DFT results

crystal	symmetry	case	theory	remark	result
Cu3Al intermetallic	Pmmn, #59	isolated [010] wire in vacuum, 0.49 nm in diameter,, with the a axis shorter than b, 8 atoms per repeat, as Al2Cu6	r2SCAN meta-GGA	this method missed its lab check on elements' work functions; magnetic here, unlike the bulk, perhaps spuriously	workfunction ϕ 4.27 eV
an adlayer of acac on Al-terminated NiAl(100)	-	1.49 nm² cell, acac: acetylacetonate	rev-vdW-DF2	at best metastable in rev-vdW-DF2; a forced packing, past saturation	φ (coverage 4.7 nm⁻²) 3.37 eV; adsorbate Bader charge, averaged over the adlayer, at 4.7 adsorbates/nm² -1.55 e
molybdenum (Mo)	Im-3m, #229	unsupported (111) film with a thickness of 1.18 nm, made, 13 atomic layers, with 5.8 H atoms/nm² adsorbed in an ordered layer on the top face	PBEsol on rescaled r2SCAN geometries	this method missed its lab check on elements' work functions	mean work function φ (upper and lower surfaces) 4.10 eV
palladium monosilicide (PdSi)	Pnma, #62	unsupported (100) film with a thickness of 1.12 nm, made, 16 atomic layers, both faces Si-terminated and cut 0.97 Å above the next Pd layer	r2SCAN meta-GGA	this method missed its lab check on elements' work functions	workfunction ϕ 4.89 eV
O adsorbed on clean Ag(100), coverage 6.0 nm⁻²	-	1.33 nm² cell	rev-vdW-DF2//r2SCAN+rVV10	r2SCAN+rVV10 missed its lab check on level shifts	electronic work function 5.29 eV; Δφ vs. the unmodified surface 0.76 eV
O adsorbed on clean Ir(111), coverage 5.2 nm⁻²	-	0.76 nm² cell	r2SCAN+rVV10	this method missed its lab check on level shifts	electronic work function 6.03 eV; Δφ vs. the unmodified surface 0.38 eV
ZrSi2	Cmcm	free-standing 0.42 nm diameter [001] nanowire, 3 atoms per repeat, as ZrSi2	RPBE on rescaled r2SCAN geometries	this method missed its lab check on elements' work functions	workfunction ϕ 3.85 eV
θ-phase CuAl2(101) slab with Al/Cu-terminated face carrying an adlayer of O atoms	-	1.41 nm² cell	rev-vdW-DF2	lies above a mixture of thinner and denser layers in rev-vdW-DF2	φ (coverage 2.1 nm⁻²) 4.63 eV; adsorbate Bader charge, averaged over the adlayer, at 2.1 adsorbates/nm² -1.72 e; φ (coverage 4.3 nm⁻²) 4.64 eV; adsorbate Bader charge, averaged over the adlayer, at 4.3 adsorbates/nm² -1.71 e
Cl adsorbed on clean Au(111), coverage 3.4 nm⁻²	-	0.87 nm² cell	rev-vdW-DF2//r2SCAN+rVV10	r2SCAN+rVV10 missed its lab check on level shifts	electronic work function 5.88 eV; Δφ vs. the unmodified surface 0.43 eV
Ru2Al3 intermetallic	I4/mmm, #139	unsupported (110) film with a thickness of 0.22 nm, made, 1 atomic layer	RPBE on rescaled r2SCAN geometries	this method missed its lab check on elements' work functions	workfunction ϕ 4.51 eV
an adlayer of EtCp on Al-terminated Ni2Al3(10-11)	-	1.93 nm² cell	rev-vdW-DF2	a forced packing, past saturation	φ (coverage 4.7 nm⁻²) 3.97 eV; adsorbate Bader charge, averaged over the adlayer, at 4.7 adsorbates/nm² -1.00 e
initially bare Pd(111), after adsorbing 1.3 Cl per nm²	-	0.79 nm² cell	rev-vdW-DF2//r2SCAN+rVV10	its electronic state is in doubt; r2SCAN+rVV10 missed its lab check on level shifts; r2SCAN+rVV10's magnetism here may be an artefact	electronic work function 5.55 eV; Δφ vs. the unmodified surface 0.05 eV
Sc adatom on porous free-standing graphene lacking one six-atom ring, the 6 dangling-bond edge atoms each capped by one F	-	where it lands, in a periodic sheet of 72 atoms	r2SCAN+rVV10	-	Φ (atom side) 2.79 eV
tantalum disilicide (TaSi2)	P6222, #180	isolated [10-10] wire in vacuum, 0.45 nm in diameter,, 9 atoms per repeat, as Ta3Si6	r2SCAN meta-GGA	this method missed its lab check on elements' work functions; partly reconstructed from the ideal cut	workfunction ϕ 4.51 eV
Ta2Si	I4/mcm	free-standing 0.63 nm diameter [100] nanowire, 12 atoms per repeat, as Ta8Si4	RPBE on rescaled r2SCAN geometries	this method missed its lab check on elements' work functions	workfunction ϕ 3.77 eV
initially bare ZrN(100), after adsorbing 7.2 H per nm²	-	0.84 nm² cell	rev-vdW-DF2//r2SCAN+rVV10	a rebuilt layer, which a real surface needn't reach	electronic work function 4.42 eV; Δφ vs. the unmodified surface 1.69 eV
Br adsorbed on clean W(110), coverage 1.2 nm⁻²	-	0.85 nm² cell	r2SCAN+rVV10	this method missed its lab check on level shifts	electronic work function 4.66 eV; Δφ vs. the unmodified surface -0.27 eV
Rh	Fm-3m	free-standing 1.21 nm thick (110) film, 9 atomic layers, with 9.8 H atoms/nm² adsorbed in an ordered layer on the top face	r2SCAN meta-GGA	this method missed its lab check on elements' work functions; magnetic here, unlike the bulk, perhaps spuriously	mean work function φ (upper and lower surfaces) 5.08 eV
initially clean NbN(100) with 5.2 nm⁻² N exchanged for O	-	0.78 nm² cell	RPBE//r2SCAN+rVV10	the slab may be too thin	electronic work function 4.35 eV; Δφ vs. the unmodified surface 1.35 eV
rearranged bare C54-TiSi2(001) carrying 5.1 adsorbed O per nm²	-	1.57 nm² cell	r2SCAN+rVV10	a rebuilt layer, which a real surface needn't reach	electronic work function 4.65 eV; Δφ vs. the unmodified surface 0.15 eV
Co	P63/mmc	free-standing 1.34 nm diameter [0001] nanowire, 54 atoms per repeat	RPBE on rescaled PBEsol geometries	this method missed its lab check on elements' work functions	workfunction ϕ 4.28 eV
niobium disilicide (NbSi2)	P6222, #180	isolated [10-10] wire in vacuum, 0.97 nm in diameter,, 42 atoms per repeat, as Nb14Si28	PBEsol on rescaled r2SCAN geometries	this method missed its lab check on elements' work functions	workfunction ϕ 4.23 eV
H adsorbed on clean Nb(110), coverage 19.6 nm⁻²	-	0.92 nm² cell	RPBE//r2SCAN+rVV10	r2SCAN+rVV10 missed its lab check on level shifts	electronic work function 4.17 eV; Δφ vs. the unmodified surface -0.21 eV
adlayer of Cp on Al-terminated D023-ZrAl3(110)	-	2.45 nm² cell	rev-vdW-DF2	-	φ (coverage 4.9 nm⁻²) 4.25 eV; adsorbate Bader charge, averaged over the adlayer, at 4.9 adsorbates/nm² -0.77 e